Computed values

Q: What does revTPSS give for PdCu$_2$Al$_3$ (P4/mmm, #123) (-1.6% biaxial strain in the (001) plane)?
A: The density of electronic states g(E) within roughly 0.2 eV on either side of the Fermi level is 0.215 states/eV per atom.

Q: What does LDA (VWN) give for Nb4Al (Fmmm)?
A: The density of electronic states g(E) within roughly 0.2 eV on either side of the Fermi level is 0.984 states/eV per atom.

Q: What does r2SCAN give for Mo$_3$PtB$_4$ (Pmmm, #47) (+1.5% uniaxial strain along [100], other dimensions held)?
A: The density of electronic states g(E) within roughly 0.2 eV on either side of the Fermi level is 0.462 states/eV per atom, the strain-induced change in total energy is 3.235 meV/atom and the uniaxial stress σ (positive in tension) is 6.752 GPa.

Q: What does rSCAN give for CuAl2-type Mo$_2$B (+1% biaxial strain in the (001) plane)?
A: The density of electronic states g(E) within roughly 0.2 eV on either side of the Fermi level is 0.687 states/eV per atom.

Q: What does LDA give for TiNi$_5$ (Cmmm, #65)?
A: The density of electronic states g(E) within roughly 0.2 eV on either side of the Fermi level is 1.046 states/eV per atom.

Q: What does BEEF-vdW give for YPd$_5$S (P4/mmm, #123)?
A: The density of electronic states g(E) within roughly 0.2 eV on either side of the Fermi level is 0.548 states/eV per atom.

Task: estimate the rev-vdW-DF2 result for B19 TiPd.
Answer: density of electronic states g(E) within roughly 0.2 eV on either side of the Fermi level 1.160 states/eV per atom and average v$_F$ 2.977 10⁵ m/s

Task: estimate the r2SCAN result for Pb$_2$CGe (R3m, #160) (-0.75% uniaxial strain along [0001]).
Answer: density of electronic states g(E) within roughly 0.2 eV on either side of the Fermi level 0.216 states/eV per atom, average v$_F$ 5.565 10⁵ m/s, strain-induced change in total energy 0.452 meV/atom and uniaxial stress σ (positive in tension) -0.720 GPa